Calculations on the sublimation 1/2 Al2(C4H11OSi)2(CH2SiMe3)4(s) → AlC12H33OSi3(g) (C4H11OSi has SMILES C[Si](C)(C)C[O-], CH2SiMe3 has SMILES C[Si](C)(C)[CH2-]) (molecular crystal, space group P-1, 2 formula units per primitive cell, hypothetical packing copied from the Ga analogue) with rev-vdW-DF2 (remark: this method missed its lab check on differences between like compounds; probably too high, as the crystal has no thermal expansion or disorder) yield a ΔS_sub(298 K, 1 bar) of 282 J/(mol K).
With rev-vdW-DF2, we obtain for solid Cr(C8H11N)(CO)3 (C8H11N has SMILES CN(C)c1ccccc1) (P-1 molecular crystal with 4 formula units in the primitive unit cell) (remark: this method missed its lab check on differences between like compounds; probably too high, as the crystal has no thermal expansion or disorder) a ΔS_sub(298 K, 1 bar) of 216 J/(mol K).
Calculations on solid Fe(tmeda)(hfac)2 (C2/c molecular crystal with 2 formula units in the primitive unit cell) with rev-vdW-DF2 (remark: this method missed its lab check on differences between like compounds; probably too high, as the crystal has no thermal expansion or disorder; a very soft mode may overstate the entropy and pressure) yield a ΔS_sub(298 K, 1 bar) of 268 J/(mol K).
Calculations on solid Ni(C9H21Si2)2 (C9H21Si2 has SMILES C[Si](C)(C)C=C[CH-][Si](C)(C)C) (molecular crystal, space group P-1) with rev-vdW-DF2 (remark: this method missed its lab check on differences between like compounds; probably too high, as the crystal has no thermal expansion or disorder) yield a ΔS_sub(298 K, 1 bar) of 235 J/(mol K).
With rev-vdW-DF2, we obtain for solid Zn(C8H14NO)2 (C8H14NO has SMILES CCCN=C(C)C=C(C)[O-]) (molecular crystal, space group C2, 2 formula units per primitive cell) (remark: this method missed its lab check on differences between like compounds; probably too high, as the crystal has no thermal expansion or disorder) a ΔS_sub(298 K, 1 bar) of 265 J/(mol K).